Simulation summary

W2MoPt (Pmmm) by optB88-vdW -> heat of formation 0.07 eV per atom
AlSnZnZr (#47) by PBEsol -> atomic volume 18.3 A^3/atom